Calculations on a complex of one nitrogen vacancy and 2 hydrogen atoms near the interface of Si3N4 on Si(001) (0.3 Å deep in a-Si3N4, measured from interface 1) with r2SCAN meta-GGA (remark: one site in one model; the carrier is trapped on other atoms nearby; the defect moves or rebonds away from this site; not checked against measurements) yield a binding energy (positive if bound) relative to 2 separate atoms of interstitial H 4.3 Å into the amorphous Si3N4 (Fermi level at the VBM of Si) of 2.90 eV.